Simulation summary

RPBE//rev-vdW-DF2 gives Al-terminated Al₃Ta(110) with an adlayer of I atoms (simulation cell of 1.4 nm² in the surface plane) (remark: not checked against measurements) an adsorbate formation energy averaged over the layer, 0.7 nm⁻², with the chemical potential set by I2(g) of -1.50 eV, an adsorbate formation energy averaged over the layer, 1.4 nm⁻², with the chemical potential set by I2(g) of -1.46 eV, an adsorbate formation energy averaged over the layer, 2.9 nm⁻², with the chemical potential set by I2(g) of -1.38 eV, an adsorbate formation energy averaged over the layer, 4.3 nm⁻², with the chemical potential set by I2(g) of -1.32 eV, an adsorbate formation energy averaged over the layer, 5.0 nm⁻², with the chemical potential set by I2(g) of -1.17 eV and an adsorbate formation energy averaged over the layer, 5.7 nm⁻², with the chemical potential set by I2(g) of -1.05 eV.